HSE06 run on zincblende indium monoantimonide, Ir_In finished: nearest-neighbour distance dNN of Ir (neighbour: Sb), charge 0 = 2.55 Å, Ir displacement from the ideal lattice site, charge state 0 = 0.18 Å
rev-vdW-DF2 run on reaction Co(acac)2* → Co(CH3C(O)CHC(CH2)O)(acac)* + H* on Si-terminated CoSi2(111) precovered with 5.4 Cl per nm², 1.49 nm² cell, acac: acetylacetonate (remark: this method missed its lab check on clean surfaces' barriers) finished: forward activation barrier from the adsorbed reactant = 0.83 eV, apparent activation energy relative to the gas-phase reactant = -1.66 eV